{"compound": "bare Cu(111) vs. methylated amorphous SiO2 standing in for SiOCH, σ(Si-CH3) = 2.8 nm⁻², σ(OH) = 1.4 nm⁻²", "system": "initial uptake of bis(cyclopentadienyl)cobalt after the inhibitor butanethiol (100 Pa; a layer with a one-molecule gap in each cell wherever it stays), p_precursor = 10 Pa", "method": "transition-state theory on rev-vdW-DF2//r2SCAN+rVV10 (no better than guessing on published processes)", "remark": "this method missed its lab check on sticking probabilities; first steps on ideal surfaces, not a film's selectivity; one patch of a glass that a learned potential made; the slab may have a lower form; this approach missed its lab check on selectivity; uptake on Cu(111) is rough", "log10 of the uptake rate ratio of Cu(111) to SiOCH at 150 °C": -11.1, "log10 of the uptake rate ratio of Cu(111) to SiOCH at 250 °C": -10.1}